Q: What does DFT (PBEsol) give for N substituting for S (next to 1 Hg and 3 Mg) in MgHgS2 (R3m) (under +1.5% of biaxial strain in the (0001) plane ({111} on the underlying cubic axes), 25% N)?
A: The calculated max. energy gap near E_F is 0.414 eV and the calculated energy separation between the highest filled and lowest empty states is 0.414 eV.